Simulation summary

Au1 Co1 Sn1 (I4/mmm) / MACE-MPA-0 (machine-learned potential) / elastic constant C44: 13.41 GPa / Poisson's ratio (Hill average): 0.394